ZrTi6Sb6 (P6/mmm)
functional: r2SCAN
calculated fundamental gap including spin–orbit effects: 0.00 eV

SrYPt₂ (Pmn2₁)
functional: r2SCAN
modulus of rigidity: 31.5 GPa
elastic modulus: 83.5 GPa
transverse contraction ratio: 0.32
crystallographic density Dx: 9.71 g/cm^3
B: 78.5 GPa
universal anisotropy index (5G_V/GR + KV/KR − 6): 0.39